DFT results

| formula | space group | system | functional | remark | average electron effective mass [m0] | expt. |
|---|---|---|---|---|---|---|
| tetragonal CuAlS2 | No. 84 | - | PBEsol | - | 0.57 | CuAlS2 (I-42d): electron mass = 0.12 m_e (single crystal, exciton reflectivity analysis) |
| rhombohedral MgGeO3 | No. 146 | - | r2SCAN | - | 0.34 | - |
| NaTaF6 | P42/mcm | - | r2SCAN | doubtful | 6.37 | - |
| 4H-SiC | No. 186 | +4.5% [1-100]/[11-20] shear strain | GFN1-xTB (tight binding) | - | 0.55 | unstrained SiC (4H, P63mc): electron mass = 0.36 m_e (300 K) |
| Li2Ba2PBi | P-6m2 | - | WC | doubtful | 0.17 | - |
| Cd2Zn2SSe3 | P3m1 | - | TASK | - | 0.18 | - |
| hexagonal AgAlO2 | No. 194 | +2.25% [0001]/[11-20] shear strain | SOGGA11 | - | 0.51 | - |
| trigonal CsHgGaF6 | No. 149 | +4.5% [11-20]/[1-100] shear strain | PBEsol | - | 0.73 | - |
| tetragonal BaCrO4 | No. 88 | under an applied pressure of 10 GPa | HSE06 | - | 3.23 | - |
| trigonal LaLuGeN2O2 | No. 156 | - | PBEsol | - | 0.48 | - |
| monoclinic W4S2Te3Se3 | No. 6 | - | r2SCAN+rVV10 | - | 0.51 | - |
| CO2-III | Cmce | at 6 GPa | rev-vdW-DF2 | - | 1.21 | - |